Compound	Symmetry	Functional	Remark	Net moment [μB/atom]
MnCoAl2	I4/mmm	r2SCAN	the magnetic order is undecided	0.0
cubic Gd$_3$Ni$_6$Si$_2$	Im-3m, #229	r2SCAN	-	0.0
tetragonal Fe$_4$Pd$_5$	I4/mmm, #139	r2SCAN	-	1.6
tetragonal Li$_2$CdSnSe$_4$	I-42m, #121	r2SCAN+rVV10	-	0.0
monoclinic DyBr$_2$Cl	C2/m, #12	optB86b-vdW	4f moments left out	0.0
orthorhombic CsZnScSe$_3$	Cmcm, #63	r2SCAN+rVV10	-	0.0
Ge4Se3S	P-1	r2SCAN+rVV10	-	0.0
orthorhombic Co$_3$CuGa$_4$	Pmmm, #47	r2SCAN	-	0.3
monoclinic Hf$_3$FeSi$_3$	C2/m, #12	r2SCAN	-	0.0
monoclinic Ta$_{44}$VB$_{90}$	C2/m, #12	r2SCAN	the magnetic order is undecided	0.0
orthorhombic ZrNiHg	Cmcm, #63	r2SCAN	-	0.0
rhombohedral Li$_4$Sn$_2$Si$_3$O$_{12}$	R-3c, #167	r2SCAN	-	0.0